Computed values

[optB88-vdW] RhCsS2 (R3m): electron effective mass = 0.54 m_0
[TM] SnHfS4 (C2/m): electron effective mass = 0.49 m_0